DFT results

An O atom (bonded to 4 In; 3.07 Å from the defect) at an O vacancy (charge 0; the missing O was bonded to 1 In, 1 Ga and 2 Zn; nearest metals In at 1.7 Å, Ga at 1.7 Å, Zn at 2.4 Å, Zn at 2.8 Å and In at 3.6 Å) in InGaZnO₄ (amorphous) was studied in r2SCAN (remark: not checked against measurements; a learned potential made the glass; with the core hole its sign may differ), where its initial-state O 1s core-level shift (CLS) from the mean O binding energy in the defect-free film equals 0.14 eV and its O 1s binding energy shift without final-state effects, relative to the same atom in the absence of the defect equals -0.28 eV. Within r2SCAN, an O atom (neighbours Ga at 1.82 Å (which has 4 O), Ga at 1.91 Å (6 O), Zn at 2.00 Å (5 O)) in amorphous oxide with a metal composition of In:Ga:Zn = 1:3:2 (quenched sample no. 1, free of defects) (remark: not checked against measurements; a learned potential made the glass) is found to have an initial-state O 1s core-level shift (CLS) from the mean O binding energy in the defect-free film of -0.28 eV. An O atom (bonded to 3 In and 1 Ga; 3.60 Å from the defect) at an O vacancy holding two H (charge +2; as one H on metal and a hydroxyl; the missing O was bonded to 1 In, 2 Ga and 1 Zn; nearest metals Ga at 1.7 Å, Ga at 2.2 Å, In at 2.4 Å, Zn at 2.5 Å and Zn at 3.6 Å) in amorphous oxide with a metal composition of In:Ga:Zn = 1:2:1 was studied in r2SCAN (remark: not checked against measurements; a learned potential made the glass; without the cell's charged background, about 0.2 eV higher per unit of positive charge; with the core hole its sign may differ), where its initial-state O 1s core-level shift (CLS) from the mean O binding energy in the defect-free film equals 0.23 eV and its O 1s binding energy shift without final-state effects, relative to the same atom in the absence of the defect equals 0.06 eV. Within r2SCAN, an O atom (bonded to 3 In and 1 Zn; 3.87 Å from the defect) at an O vacancy holding two H (charge +2; as one H on metal and a hydroxyl; the missing O was bonded to 1 In, 1 Ga and 2 Zn; nearest metals In at 1.8 Å, Zn at 2.0 Å, Zn at 2.2 Å, Ga at 2.4 Å and Zn at 3.6 Å) in amorphous oxide with a metal composition of In:Ga:Zn = 2:1:1 (remark: not checked against measurements; a learned potential made the glass; without the cell's charged background, about 0.2 eV higher per unit of positive charge; with the core hole its sign may differ) is found to have an initial-state O 1s core-level shift (CLS) from the mean O binding energy in the defect-free film of 0.16 eV and an O 1s binding energy shift without final-state effects, relative to the same atom in the absence of the defect of 0.41 eV. An O atom (bonded to 2 In and 1 Ga; 3.48 Å from the defect) at interstitial H (charge -1; as a hydroxyl; nearest metals Ga at 2.5 Å, Ga at 2.5 Å, In at 2.5 Å, In at 2.6 Å and In at 2.7 Å) in non-crystalline In-Ga oxide of metal composition In:Ga = 3:1 was studied in r2SCAN (remark: not checked against measurements; a learned potential made the glass; metals trap two of the electrons, and in HSE06 such forms are almost never as stable as charge +1; without the cell's charged background, about 0.2 eV higher per unit of positive charge; with the core hole its sign may differ), where its initial-state O 1s core-level shift (CLS) from the mean O binding energy in the defect-free film equals -0.28 eV and its O 1s binding energy shift without final-state effects, relative to the same atom in the absence of the defect equals 0.04 eV. An O atom (neighbours Ga at 1.80 Å (which has 5 O), Zn at 2.03 Å (5 O), In at 2.11 Å (6 O)) in amorphous oxide with a metal composition of In:Ga:Zn = 3:2:1 (quenched sample no. 2, free of defects) was studied in r2SCAN (remark: not checked against measurements; a learned potential made the glass), where its initial-state O 1s core-level shift (CLS) from the mean O binding energy in the defect-free film equals -0.88 eV. An O atom (bonded to 3 Ga; 3.52 Å from the defect) at interstitial H (charge +1; as a hydroxyl; nearest metals Ga at 2.5 Å, Ga at 2.5 Å, Zn at 2.5 Å, Zn at 2.5 Å and Ga at 2.6 Å) in non-crystalline Ga-Zn oxide of metal composition Ga:Zn = 5:1 was studied in r2SCAN (remark: not checked against measurements; a learned potential made the glass; includes a lasting rearrangement of the glass; without the cell's charged background, about 0.2 eV higher per unit of positive charge; with the core hole its sign may differ), where its initial-state O 1s core-level shift (CLS) from the mean O binding energy in the defect-free film equals -0.18 eV and its O 1s binding energy shift without final-state effects, relative to the same atom in the absence of the defect equals 0.07 eV. Within r2SCAN, an O atom (bonded to 3 In; 2.60 Å from the defect) at an O vacancy holding two H (charge 0; as two H on metals; the missing O was bonded to 4 In; nearest metals In at 2.0 Å, In at 2.1 Å, In at 2.9 Å, In at 3.2 Å and In at 3.6 Å) in In₂O₃ (amorphous) (remark: not checked against measurements; a learned potential made the glass; the structure isn't a minimum in HSE06; with the core hole its sign may differ) is found to have an initial-state O 1s core-level shift (CLS) from the mean O binding energy in the defect-free film of -0.06 eV and an O 1s binding energy shift without final-state effects, relative to the same atom in the absence of the defect of -0.01 eV. An O atom (bonded to 2 In, 1 Ga and 1 Zn; 3.08 Å from the defect) at an O vacancy (charge 0; the missing O was bonded to 1 Ga and 2 Zn; nearest metals Ga at 1.6 Å, Zn at 1.7 Å, Zn at 1.7 Å, Zn at 3.0 Å and Zn at 3.2 Å) in amorphous oxide with a metal composition of In:Ga:Zn = 5:1:3 was studied in r2SCAN (remark: not checked against measurements; a learned potential made the glass; with the core hole its sign may differ), where its initial-state O 1s core-level shift (CLS) from the mean O binding energy in the defect-free film equals 0.71 eV and its O 1s binding energy shift without final-state effects, relative to the same atom in the absence of the defect equals -0.08 eV. An O atom (bonded to 4 Zn; 3.06 Å from the defect) at an O vacancy holding two H (charge +2; as one H on metal and a hydroxyl; the missing O was bonded to 1 Ga and 2 Zn; nearest metals Ga at 1.8 Å, Zn at 1.9 Å, Zn at 2.9 Å, Ga at 3.3 Å and Zn at 3.4 Å) in amorphous oxide with a metal composition of In:Ga:Zn = 1:1:4 was studied in r2SCAN (remark: not checked against measurements; a learned potential made the glass; without the cell's charged background, about 0.2 eV higher per unit of positive charge; with the core hole its sign may differ), where its initial-state O 1s core-level shift (CLS) from the mean O binding energy in the defect-free film equals 0.63 eV and its O 1s binding energy shift without final-state effects, relative to the same atom in the absence of the defect equals 0.22 eV. An O atom (bonded to 2 In, 1 Ga and 1 Zn; 3.03 Å from the defect) at an O vacancy holding two H (charge 0; as two H on metals; the missing O was bonded to 1 In, 1 Ga and 2 Zn; nearest metals In at 1.9 Å, Zn at 2.4 Å, Zn at 2.4 Å, Ga at 2.7 Å and Zn at 3.4 Å) in amorphous oxide with a metal composition of In:Ga:Zn = 1:1:2 was studied in r2SCAN (remark: not checked against measurements; a learned potential made the glass; includes a lasting rearrangement of the glass; with the core hole its sign may differ), where its initial-state O 1s core-level shift (CLS) from the mean O binding energy in the defect-free film equals 0.41 eV and its O 1s binding energy shift without final-state effects, relative to the same atom in the absence of the defect equals 0.12 eV.